Calculated properties

Crystal  Space group  Case  Theory  Remark  Result
Mo2Ru2CP3  P3m1  +0.75% biaxial strain in the (0001) plane  DFT-r2SCAN  -  strain normal to the (0001) plane -0.526 %
stishovite (SiO2)  P42/mnm  +3% uniaxial strain along [110]  DFT-PBEsol  -  energy relative to the unstrained cell 10.90 meV/atom; uniaxial stress, positive in tension 14.72 GPa
RuNi3Si8  Cmmm  -  rev-vdW-DF2  doubtful: it includes the strain energy of another functional's geometry  formation energy -0.33 eV/atom
Pb2MgSe2Te  P-3m1  +2.4% uniaxial strain along [0001]  DFT-r2SCAN  -  mean electron effective mass 0.25 m_e
AgScTe2  P-4m2  at 1 GPa  DFT-HSE06  -  theoretical smallest direct gap 2.627 eV
NaInO2  R-3m  -  SevenNet-0 (machine-learned potential)  -  lowest optical phonon at the zone centre (negative if imaginary) -103.9 cm⁻¹
ScHf2Nb  Pmm2  -0.75% biaxial strain in the (001) plane  optB88-vdW  -  theoretical band gap 0.00 eV
Ni3Ag2Cu  P3m1  -  PET-OMat-S (machine-learned potential)  -  formation energy 0.21 eV/atom
SrCaPI  Pmm2  -  DFT (LDA)  -  volume 39.4 Å³/atom
InS  -  isolated sheet, on the lattice of InSe  GLLB-SC  -  theoretical smallest direct gap 2.187 eV
NdAl2BO6  R32  -  DFT-PBEsol  not the ground state  formation energy -2.64 eV/atom
Cu2ScGaO4  P312  -  DFT-PBE  -  hole mass (harmonic mean over directions) 2.832 m_e; energy relative to the P-3m1 order 5.981 meV/atom
AlCl3  C2/m  -2.4% biaxial strain in the (001) plane  HSE06@PBE  -  theoretical smallest direct gap 6.658 eV
Ga6P5As  R3  -  HSE06@PBE  -  theoretical smallest direct gap 1.869 eV
NiCuAl  I4mm  -  RPBE  -  density of states within about 0.2 eV of the Fermi level 0.446 states/eV per atom; mean Fermi velocity 6.516 10⁵ m/s
NiSi2  Fm-3m  +2.25% shear strain between [001] and [110]  SevenNet-l3i5 (machine-learned potential)  -  energy relative to the unstrained cell 0.491 meV/atom; shear stress 0.524 GPa
SnGeN2  Ima2  +1.5% biaxial strain in the (010) plane  DFT-PBE  -  longest distance from N to its first shell of neighbours 1.939 Å; strain normal to the (010) plane -0.864 %
Ru3CoNi4  P2/m  +1.12% shear strain between [001] and [010]  SevenNet-l3i5 (machine-learned potential)  -  energy relative to the unstrained cell 0.271 meV/atom; shear stress 0.650 GPa
NiCu  P-6m2  -3% biaxial strain in the (0001) plane  PET-OMat-S (machine-learned potential)  -  volume 10.8 Å³/atom
Pb4SnSe5  R-3m  -0.5% biaxial strain in the (0001) plane  GFN1-xTB (tight binding)  -  volume 25.1 Å³/atom
NaFe4BiO8  R3m  -  LAK  not the ground state  largest spin moment on one atom 4.129 μB
Mo4Se7S  -  isolated sheet, +1% biaxial strain in its plane  DFT-PBEsol  doubtful  ionization energy 5.39 eV
Rb2TaNbO6  Pmm2  -  DFT-PBEsol  -  mean electron effective mass 0.49 m_e
In3GaN3As  P3m1  +2% biaxial strain in the (11-20) plane  GFN1-xTB (tight binding)  -  energy relative to the unstrained cell 4.622 meV/atom; mean in-plane stress, positive in tension 1.832 GPa
Ge7C  Pmn21  -  GFN1-xTB (tight binding)  without LO-TO splitting  highest zone-center phonon frequency 412 cm-1
TaMoRuCo  Pmmm  -  DFT-PBEsol  -  formation energy -0.06 eV/atom
KMgSb  P4/nmm  -  GW (G₀W₀@PBE)  -  theoretical band gap 1.96 eV
BiSbSe3  Cm  -  DFT (LDA)  without LO-TO splitting  highest zone-center phonon frequency 205 cm-1
TiSSe  -  sheet  DFT (LDA)  -  work function 5.70 eV
SiGe15  P3m1  +2% biaxial strain in the (0001) plane  GFN1-xTB (tight binding)  -  theoretical band gap 0.00 eV
TiSnSe4  -  isolated sheet  PET-OMat-S (machine-learned potential)  without LO-TO splitting  highest zone-center phonon frequency 268 cm-1
NiAs-type AlAs  -  -  GFN1-xTB (tight binding)  doubtful: it relaxed to a cell whose proportions differ from the given one's by over 8%  energy relative to the wurtzite structure -42.37 meV/atom